DFT results

Calculations on an In atom (bonded to 5 O; 3.47 Å from the defect) at interstitial H (charge -1; as H on metal; nearest metals In at 1.8 Å, In at 2.2 Å, In at 2.5 Å, In at 3.0 Å and In at 3.2 Å) in indium gallium oxide (amorphous, 2 In per 1 Ga) with HSE06 on r2SCAN geometries (remark: such values missed their lab check, which had only other elements; a learned potential made the glass; usually not the lowest form at this charge; includes a lasting rearrangement of the glass) yield a quadrupole coupling C_Q of ¹¹⁵In of 306 MHz.
Calculations on N(CH₃)₂(a) → CH₃NCH₂(a) + H(a) on the Cu(111) facet with optB88-vdW//rev-vdW-DF2 (remark: the same calculation in rev-vdW-DF2 missed its lab check) yield an activation barrier from the adsorbed reactant of 1.05 eV.
With transition-state theory on r2SCAN+rVV10, we obtain for the reaction Si-H + NH3 → Si-NH2 + H2 of one molecule with one Si-H bond in hydrogenated a-SiC containing 42 atom % H (Si₄₀C₄₄H₆₀ supercell) (at one 1.48 Å bond picked as typical, with the attacked Si bonded to 1 H, 1 C and 2 Si, and the leaving H to 1 Si) (remark: not checked against measurements; the glass is a bond-switching model; may be several orders of magnitude too high; a higher saddle may lie on the way; no tunnelling or back reaction) a log10 of the rate constant in s⁻¹ (once the molecule is beside the bond, 25 °C) of -28.6 and a log10 of the rate per bond in s⁻¹ (in equilibrium with the gas at 1 bar, 25 °C) of -32.9.
With r2SCAN+rVV10, we obtain for the etch step *RuOF2 + *F → RuOF3(g) (the Ru is an adatom, and takes F from the terrace) on Ru(0001) + 4.0 F nm⁻² (terrace) (1.01 nm² cell) (remark: not checked against measurements; other bonds change too) a reaction energy (to the adsorbed products, before desorption) of 0.10 eV.
Calculations on the transition state of the gas-phase ligand exchange SiH3N(CH3)2 + Zn(C2H5)2 → SiH2(CH2CH3)(N(CH3)2) + ZnH(C2H5) (singlet path) with ωB97X-D3(BJ) yield a magnitude of the imaginary frequency of 391 cm-1, a N-Zn distance (additional bond between the two reactants) of 2.10 Å, a N-Zn Mayer bond order (additional bond between the two reactants) of 0.37, a Si-Zn distance (additional bond between the two reactants) of 2.46 Å, a Si-Zn Mayer bond order (additional bond between the two reactants) of 0.27 and a total Hirshfeld charge on the first reactant's atoms of -0.08 e.
Calculations on the band of the C-H stretch of CH2 bonded to C and N (the lower in wavenumber of 2 such; 4 modes per cell) at the reacting site after the step N-H* + Hf(NEtMe)4 → N-Hf(NEtMe)3* + HNEtMe on NH₂/NH-terminated β-Si₃N₄(0001) (6.0 NH₂ nm⁻², 6.0 NH nm⁻²) (1.5 nm² cell) with DFT (PBEsol) (remark: the product may have lower forms) yield a mean length of the stretching bonds of 1.119 Å.
With scalar-relativistic LDA, we obtain for an isolated pair of neutral Co and Au atoms (lowest electronic state found, head-on collision, by centre-of-mass energy) (remark: not checked against measurements) a distance of closest approach (at 1 eV) of 1.766 Å, a distance of closest approach (at 3 eV) of 1.693 Å, a distance of closest approach (at 10 eV) of 1.541 Å, a distance of closest approach (at 30 eV) of 1.345 Å, a distance of closest approach (at 100 eV) of 1.095 Å and a distance of closest approach (at 300 eV) of 0.869 Å.
With r2SCAN-D4//ωB97X-D3(BJ), we obtain for the BCl₂ + O⁺ + 2e⁻ channel in the electron ionization of gas-phase BOCl₂ (remark: not checked against measurements) a thermochemical threshold energy at 0 K of 19.56 eV.